According to r2SCAN, an In atom (bonded to 5 O; 3.74 Å from the defect) at an O vacancy holding two H (charge +2; as one H on metal and a hydroxyl; the missing O was bonded to 2 In, 1 Ga and 1 Zn; nearest metals Zn at 2.0 Å, Ga at 2.1 Å, In at 2.6 Å, In at 2.7 Å and Ga at 3.3 Å) in amorphous InGaZnO4 of low density (4.75 g/cm³) (remark: such values missed their lab check, which had only other elements; a learned potential made the glass) has a ¹¹⁵In NMR quadrupolar coupling parameter C_Q of 221 MHz and an EFG asymmetry parameter η of 0.84.